* trigonal K$_4$V$_5$O$_{12}$ in P$\bar{3}$m1: PBE+U largest atomic spin magnetic moment 2.220 μ_B
* In3ScO6 in R3, on the lattice of In3AlO6: PBE nearest-neighbor distance averaged over all atoms 2.071 angstrom, average nearest-neighbor distance at the 6-coordinate Sc site 2.098 angstrom
* hexagonal SbVSe$_4$ in P$\bar{6}$m2, under biaxial strain of +3% in the (11$\bar{2}$0) plane: PBE+D3(BJ) unit cell dimension a 3.536 angstrom, lattice parameter c 13.21 angstrom, calculated density 5.797 g/cm³, nearest-neighbor distance averaged over all atoms 2.657 angstrom, minimum distance from V to its nearest neighbors 2.537 angstrom, longest center-to-vertex distance in the V coordination polyhedron 2.571 angstrom
* orthorhombic ordered Ta$_{0.25}$Nb$_{0.75}$O$_2$ in Cmmm: PBEsol (remark: doubtful: this method may have relaxed the cell to another structure than the given one) DOS within ~0.4 eV of E$_F$ 0.461 states/eV per atom